DFT results

elementary step CH₃C(O)CHCCH₂* → CH₃C(O)CHCCH* + H* at the Al/Ir-terminated (110) surface of IrAl by optB88-vdW//rev-vdW-DF2 (remark: not checked against measurements) -> energy change of the surface reaction, each species adsorbed on its own -0.47 eV